Simulation summary

r²SCAN+rVV10 shifted to the HSE06 gap gives trigonal IrAsCl2 (P3m1) a photon energy at which the direct absorption coefficient reaches 1 μm⁻¹ of 3.22 eV, a calculated absorption threshold measured from the band-gap energy of 0.27 eV, a photon energy at which the direct absorption coefficient reaches 10 μm⁻¹ of 3.41 eV, a direct optical absorption coefficient α at λ = 589 nm of 0.00 per μm and a theoretical maximum power conversion efficiency of a 0.5 μm thick solar cell from direct absorption of 2.4 %. DFT (r2SCAN) predicts that SrCa5Mg3 (P63/mcm) has an unscreened Drude plasma frequency ħω_p of 3.12 eV, a lowest unscreened intraband plasma energy over electric-field directions of 2.93 eV, a lowest plasmon excitation energy of 9.12 eV, a plasmonic quality factor −ε1/ε2 at 633 nm of 2.0, an opaque-surface solar absorptance α_sol of 25 % and a visible transmittance T_vis at a film thickness of 10 nm of 58 %. DFT (r2SCAN) predicts that hexagonal LaYSc6 (P-6m2) has a mean atomic volume of 28 Å^3/atom. DFT (r2SCAN) predicts that tetragonal Hf4NiSi (P4/mcc) has a ΔEf of -0.5 eV per atom. r²SCAN+U gives monoclinic Ca2CrNbO6 (P21/c) a principal component of the electric field gradient at the calcium site of -2.09 ×10²¹ V/m², an electric field gradient asymmetry η at the calcium nucleus of 0.28, a Ca quadrupolar coupling constant CQ (absolute value) of 2.06 MHz, a highest ν_NQR(Ca) of 0.437 MHz, a principal component of the electric field gradient at the chromium site of -0.30 ×10²¹ V/m² and an electric field gradient asymmetry η at the chromium nucleus of 0.31. DFT (r2SCAN) predicts that tetragonal LaScCo4B4 (P4/mmm) has a shear modulus of 100 GPa, a Young's modulus (Y) of 251 GPa, a ν of 0.25, a theoretical density of 6.62 g/cm3, a bulk modulus of 165 GPa and a universal elastic anisotropy index of 0.42. r²SCAN+rVV10 gives orthorhombic C6H4Cl2N2Ni (Pnma) a principal component of the electric field gradient at the nickel site of -3.14 ×10²¹ V/m², an electric field gradient asymmetry η at the nickel nucleus of 0.07, a Ni quadrupolar coupling constant CQ (absolute value) of 12.3 MHz and a highest ν_NQR(Ni) of 6.16 MHz. DFT (r2SCAN) gives orthorhombic Ca3Al2N4 (Pnna) an energy separation between the two highest valence bands of 0.00 eV. DFT (r2SCAN) predicts that monoclinic MgRuZn6 (C2/m) has a Ru quadrupolar coupling constant CQ (absolute value) of 35.2 MHz and a highest ν_NQR(Ru) of 10.4 MHz. r²SCAN shifted to the HSE06 gap gives monoclinic NaY(SO4)2 (sodium yttrium sulfate) (P21/m) a refractive index in the long-wavelength limit of 1.62, a clamped-ion dielectric permittivity ε(∞) of 2.63, a refractive index at a wavelength of 589 nm of 1.63, an optical birefringence (λ → ∞) of 0.056, an optical anisotropy Δn (589 nm) of 0.058 and a V-number of 75. r²SCAN+U predicts that monoclinic CaLaFeCrO6 (Pc) has a B/G ratio of 2.00, a vl of 7.44 km/s, a sound velocity vT (shear mode) of 4.08 km/s, a Debye-averaged speed of sound of 4.54 km/s, a Debye temperature of 601 K and a minimum lattice contribution to the thermal conductivity of 1.7 W m⁻¹ K⁻¹. r²SCAN+rVV10 gives Sr2PdGe (R3m) a Ge quadrupolar coupling constant CQ (absolute value) of 12.9 MHz and a highest ν_NQR(Ge) of 2.16 MHz. r²SCAN+rVV10 gives triclinic C6H11AlCl2O (P-1) an aluminum 3p occupation number per atom of 0.8, an occupied Al 3p band centre relative to the VBM of -2.82 eV, a hydrogen 1s occupation number per atom of 0.7, an occupied H 1s band centre relative to the VBM of -3.30 eV, a carbon 2p occupation number per atom of 3.0 and an occupied C 2p band centre relative to the VBM of -3.09 eV. r²SCAN+rVV10 shifted to the HSE06 gap gives monoclinic Ba3Br5Cl (C2/c) a refractive index in the long-wavelength limit of 1.77, a clamped-ion dielectric permittivity ε(∞) of 3.15, a refractive index at a wavelength of 589 nm of 1.80, an optical birefringence (λ → ∞) of 0.000, an optical anisotropy Δn (589 nm) of 0.000 and a V-number of 37. DFT (r2SCAN) predicts that monoclinic CaLa4Ru2 (P21/m) has a net magnetic moment μ of 0.1 Bohr magnetons per atom. DFT (r2SCAN) predicts that cubic Zr4MoNi (F-43m) has a N_4d(EF) of Zr in states/(eV·Zr atom) of 0.72, a N_4d(EF) of Mo in states/(eV·Mo atom) of 0.83 and a N_3d(EF) of Ni in states/(eV·Ni atom) of 0.23.